Calculated properties

| Crystal | Case | Functional | Remark | Result |
|---|---|---|---|---|
| amorphous Al2O3 surface with an F coverage of 7.2 nm⁻² | reaction AlCl* + 2 F* → Al vacancy + AlF2Cl(g) at a top Al atom (originally bonded to 2 O and 2 F), in-plane supercell area: 1.11 nm2 | rev-vdW-DF2//r²SCAN+rVV10 | not checked against measurements; one patch of a glass that a learned potential made; the surface is metastable, as it has a lower form | E_des of the etch product 2.75 eV |
| amorphous SiO2 with 4.1 OH per nm² | O atom (in a molecule with no bond to the surface; bonded to C; accepting 2 H bonds from O) of intact adsorbed acetic acid, coverage 0.69 per nm² | r²SCAN on r²SCAN+rVV10 geometries | one small patch, and a learned potential made the glass; the surface is metastable, as it has a lower form | Q_Bader of O (ground state) -1.24 e; final-state Bader charge of O, including the core-hole charge -0.70 e; increase in the adsorbate's Bader electron population with the core hole (an overestimate of the charge transfer) 0.10 |